DFT results

[r²SCAN+rVV10] Hg2Zn3Se5 [Cm], neutral Se vacancy (site 2 of 5), 30-atom cell, from the pure elements: defect formation energy = 1.39 eV